CoFeCrO4 [P4122] by r²SCAN+U → ΔHf -1.86 eV atom⁻¹
Sr2RhCu3Ga4 [P-4m2, No. 115] by r2SCAN meta-GGA → ΔHf -0.41 eV atom⁻¹